Calculated properties

1. CaAg2S2 (I41/amd): MS-PBEl (remark: doubtful: it includes the strain energy of another functional's geometry) formation energy per atom -0.84 eV atom⁻¹
2. Zr2InScO4 (#65): rMS-RPBEl formation energy per atom -2.06 eV atom⁻¹
3. Y3O4I (#123): DFT (LDA) formation energy per atom -3.66 eV atom⁻¹
4. PbCuLa (#186): DFT-PBEsol formation energy per atom -0.44 eV atom⁻¹
5. Mo3ZrCN3 (#156): AM05 (remark: doubtful: it includes the strain energy of another functional's geometry) formation energy per atom -0.64 eV atom⁻¹
6. Hf3S4Te2 (#12): rVV10 formation energy per atom -1.35 eV atom⁻¹
7. Zn4HgTe5 (R3m): r²SCAN+D3(BJ)-ATM (remark: doubtful: it includes the strain energy of another functional's geometry) formation energy per atom -0.45 eV atom⁻¹
8. AlTi6Sb2 (#189): DFT-HSE06 (remark: doubtful: it includes the strain energy of another functional's geometry) formation energy per atom -0.50 eV atom⁻¹
9. PtSn3S7Te (#160): MACE-MPA-0 (machine-learned potential) formation energy per atom -0.35 eV atom⁻¹
10. Ti2N2O (#139): DFT-PBEsol formation energy per atom -2.06 eV atom⁻¹
11. Pt2TiS2Se4 (#156): mBEEF (remark: doubtful: it includes the strain energy of another functional's geometry) formation energy per atom -0.67 eV atom⁻¹
12. AgLa3N3 (#123): DFT (LDA) (remark: doubtful: it includes the strain energy of another functional's geometry) formation energy per atom -1.28 eV atom⁻¹
13. Ga5Pd (#189): BEEF-vdW formation energy per atom -0.14 eV atom⁻¹
14. Al2Ga2N3P (#156): SevenNet-l3i5 (machine-learned potential) formation energy per atom -0.73 eV atom⁻¹
15. Au2ZrSr (#123): DFT-PBEsol formation energy per atom -0.56 eV atom⁻¹
16. Cd3BeTe3S (#8): DFT-PBEsol formation energy per atom -0.44 eV atom⁻¹
17. Zr4Ge2CN (#164): optB88-vdW formation energy per atom -1.11 eV atom⁻¹
18. ordered Mg0.4Cd0.6S0.6Se0.4 (#160): MACE-MPA-0 (machine-learned potential) formation energy per atom -0.92 eV atom⁻¹
19. Cd3Pt4Li (I4/mmm): PET-OMAD-S (machine-learned potential) formation energy per atom -0.36 eV atom⁻¹
20. ordered Cd0.75Hg0.25SbAs0.25P0.75 (#8): SOGGA formation energy per atom 0.12 eV atom⁻¹
21. CaCsBrCl2 (#127): PBEsol+D3(BJ) formation energy per atom -2.68 eV atom⁻¹
22. GaAuLa (#44): DFT-PBEsol formation energy per atom -0.84 eV atom⁻¹
23. ordered Ba0.25Sr0.75S (#123): PET-OMAD-S (machine-learned potential) formation energy per atom -2.16 eV atom⁻¹
24. ZnSiPAs (#24): DFT-r2SCAN formation energy per atom -0.33 eV atom⁻¹
25. Nb2W2CN (#156): DFT-HSE06 formation energy per atom -0.35 eV atom⁻¹
26. Zn2Cd2CaSe5 (#160): DFT-HSE06 formation energy per atom -0.99 eV atom⁻¹
27. Au2In2SnSb (P-4m2): rVV10 formation energy per atom -0.12 eV atom⁻¹
28. Ti3WNi2 (P4/mmm): MACE-MPA-0 (machine-learned potential) formation energy per atom -0.26 eV atom⁻¹
29. Ni2RhTa (#123): SCAN (remark: doubtful: it includes the strain energy of another functional's geometry) formation energy per atom -0.45 eV atom⁻¹
30. AgNaF2 (#166): PET-MAD-S 1.6+D3(BJ) (machine-learned potential) formation energy per atom -2.06 eV atom⁻¹
31. ordered Hf0.25Ti0.75Se2 (#1): DFT-PBEsol formation energy per atom -1.04 eV atom⁻¹
32. Al3BP3Sb (Pmm2): BEEF-vdW formation energy per atom -0.22 eV atom⁻¹